Calculated properties

When cubic palladium diselenide (PdSe2) (Pa-3) is calculated with LAK (remark: doubtful: it includes the strain energy of another functional's geometry), the formation energy from the elements is -0.20 eV/atom.

When trigonal GaAlN2 (P3m1) is calculated with r²SCAN, the formation energy from the elements is -1.14 eV/atom.